DFT results

Cu-MOF-74 (C₈H₂Cu₂O₆), (022̄1) slab, O termination above 2 O (out of HCO₂), HC (out of HCO₂) and Cu, from the bulk band edges / HSE06 / electron affinity: 4.4 eV
chalcopyrite AgGaS₂ in I4̄2d, tetragonal, N atom occupying a S lattice site (N(S)), optimal growth conditions for forming the defect / r²SCAN with HSE06 band edges / formation energy with Fermi level at valence band top (charge +2): 3.46 eV / formation energy with Fermi level at valence band top (charge +1): 3.27 eV / formation energy with Fermi level at valence band top (charge 0): 2.77 eV / formation energy with Fermi level at valence band top (charge -1): 3.52 eV